Calculated properties

| compound | space group | system | functional | result |
|---|---|---|---|---|
| BaSr(O2)2 | C2/m | - | r2SCAN shifted to the HSE06 gap | RI at 589 nm (along b) 1.76; refractive index at 589 nm nearly normal to the ab plane 1.76; principal refractive index at 589 nm (9° from a) 1.91 |
| PaLiKSe3 | No. 11 | - | r2SCAN+rVV10 | minimum lithium–selenium bond distance d_min 2.54 angstrom; minimum protactinium–selenium bond distance d_min 2.77 angstrom; minimum potassium–selenium bond distance d_min 3.39 angstrom |
| ZnIr3Hf4 | No. 139 | 193Ir Mössbauer effect | r2SCAN | mean IS (vs. metallic Ir) 1.83 mm/s |
| TaRhIrPd | Pmmm | - | r2SCAN | L* 82; a* value -2; b* value -1; CIELAB chroma C* 2 |
| AgPd3Zr8 | No. 123 | - | r2SCAN | bulk modulus 124 GPa |
| KPdUSe3 | Cmcm | - | r2SCAN+rVV10 | centre of gravity of the occupied U 5f states with respect to the top of the valence band -1.00 eV; number of electrons in occupied 4p states per Se atom 4.4; centre of gravity of the occupied Se 4p states with respect to the top of the valence band -3.00 eV |
| Ca2SrBa3Te6 | No. 12 | - | HSE06 | theoretical electronic band gap 2.21 eV |
| SrFeOsO6 | P312 | - | r2SCAN+U | ⟨q_Bader⟩(Sr) 1.71 e; ⟨q_Bader⟩(Fe) 1.93 e; ⟨q_Bader⟩(Os) 2.77 e; ⟨q_Bader⟩(O) -1.07 e |